polar orthorhombic hafnium(IV) oxide [Pca2₁, No. 29], La at the Hf position complexed with Y at the Hf position, charge -1, spin 1/2, about C1 symmetry, nucleus: Hf with 7 O at 2.04 to 2.23 Å, 3.02 Å from the atom with the most spin by DD-PBE0 on HSE06 geometries (remark: this charge is never the stable one; the electron may be partly the host's own) → atomic spin population (Voronoi partitioning) -0.005 electrons
3C-carborundum, Ni at the Si position, 3C polytype, charge -1, spin 3/2, about Td symmetry, nucleus: Ni with 4 C at 1.98 Å, part of the defect and with the most spin by r2SCAN on HSE06 geometries → atomic spin population (Voronoi partitioning) 1.545 electrons